compound & case & method & remark & vertical trap level above EV of orthorhombic HfO₂ for charge 0 to -1 [eV] & reorganization energy in the final charge state, q = 0 → -1 [eV] & vertical trap level above EV of orthorhombic HfO₂ for charge -1 to 0 [eV] & reorganization energy in the final charge state, q = -1 → 0 [eV] & mass-weighted displacement ΔQ between charge states 0 and -1 [amu^½ Å] \\
\hline
O vacancy close to the o-HfO₂(100)/a-SiO₂ heterointerface & 0.3 Å into the orthorhombic HfO2 from interface 2, at a site bonded to 2 Hf + 1 Si & HSE06 & one site in one model; this method missed its lab check & 6.06 & 0.86 & 4.06 & 1.14 & 3.4 \\